Computed values

compound; system; method; remark; lattice constant along the metal-oxygen chain axis [Å]; lattice parameter along the halide-bridged direction [Å]; dimerization of the metal atoms, long minus short metal–metal separation across the halogen bridges [Å]
two-dimensional HfOI2 monolayer with the NbOI2-type lattice; relaxed from a polar initial structure; r2SCAN+rVV10; it has no polar well; 3.957; 8.160; 0.001